DFT results

With PBEsol on HSE06 geometries, we obtain for the carbon-zinc pair (C_N–Zn_Al) in wurtzite aluminium nitride (P6_3mc) (charge -1, spin 1/2, about C3v symmetry) a net spin on all the Al atoms of 0.07 electrons, a net spin on all the C atoms of 0.52 electrons, a net spin on all the N atoms of 0.30 electrons and a net spin on all the Zn atoms of 0.11 electrons.
With HSE06 hybrid DFT, we obtain for the nitrogen-vacancy pair (N_O–V_Al) in theta-aluminium oxide (charge -2, spin 1, on the Al site with 4 O at a mean 1.77 Å and the O site with 3 Al at a mean 1.83 Å, about Cs symmetry) a net spin on all the Al atoms of 0.02 electrons, a net spin on all the N atoms of 1.75 electrons and a net spin on all the O atoms of 0.22 electrons.
With HSE06 hybrid DFT, we obtain for the aluminum-tantalum pair (Al_Sn–Ta_Sn) in rutile tin(IV) oxide (charge +1, spin 1/2, about Cs symmetry) a net spin on all the Al atoms of -0.01 electrons, a net spin on all the O atoms of 1.02 electrons, a net spin on all the Sn atoms of -0.01 electrons and a net spin on all the Ta atoms of 0.00 electrons.